First-principles data

Task: estimate the HSE06 result for TmMn2Ge2 in I4/mmm, tetragonal (-3% biaxial strain in the (110) plane).
Answer: net moment 1.80 μB/atom

Task: estimate the MS0 result for CuFeS2 in P-4m2 (on the lattice of CuAlS2).
Answer: net moment 1.07 μB/atom

Q: What does LDA give for Mg2Fe3Ga in R-3m, rhombohedral?
A: The net moment is 1.00 μB/atom.

Q: What does HSE06 give for CuNi in Pmma, orthorhombic (on the lattice of CuPt)?
A: The net moment is 0.48 μB/atom.

Q: What does WC give for gamma′-TiCo3 (+3% biaxial strain in the (110) plane)?
A: The net moment is 0.68 μB/atom.

Q: What does LAK give for Fe2NiSn in P4/mmm, tetragonal (on the lattice of Ir2NiSn)?
A: The net moment is 1.59 μB/atom.

Q: What does v2-sregTM give for Mn3AlTe6 in Pm, monoclinic (at 3 GPa)?
A: The net moment is 0.96 μB/atom.

Q: What does N12 give for BaVSe2H in P4/mmm, tetragonal (remark: not the ground state)?
A: The net moment is 0.00 μB/atom.

Q: What does BEEF-vdW give for Cr2Ru3Ga in P4/mmm?
A: The net moment is 0.53 μB/atom.

Q: What does MS2 give for BaCuO2 in P4/nmm, tetragonal?
A: The net moment is 0.25 μB/atom.

Task: estimate the PBEsol result for VHg in R-3m, rhombohedral (remark: not the ground state).
Answer: net moment 0.27 μB/atom

Q: What does PBEsol give for Cr3Mg4Al4 in Cm (on the lattice of Cr3Al4In4)?
A: The net moment is 0.82 μB/atom.

Task: estimate the EV93 result for Ta2VO6 in P42/mnm (+2% biaxial strain in the (001) plane) (remark: not the ground state).
Answer: net moment 0.33 μB/atom

Q: What does HISS give for CoPdFe6Pt2Ni6 in Cm?
A: The net moment is 1.67 μB/atom.

Q: What does r²SCAN give for Cs2MnF5 in P4/mmm, tetragonal (remark: not the ground state)?
A: The net moment is 0.50 μB/atom.

Task: estimate the rev-vdW-DF2 result for TiMnTe4 in C2/m, monoclinic.
Answer: net moment 0.46 μB/atom